Simulation summary

According to r2SCAN, SnZrBa₂O₆ (space group Fm-3m, No. 225) (at 1.5 GPa) has a lattice constant a of 8.306 Å, a density of 6.729 g/cm³, a mean distance to the nearest neighbour of 2.241 Å, a shortest distance from Sn to its first shell of neighbours of 2.064 Å, a longest distance from Sn to its first shell of neighbours of 2.064 Å and a change in volume of -0.897 %.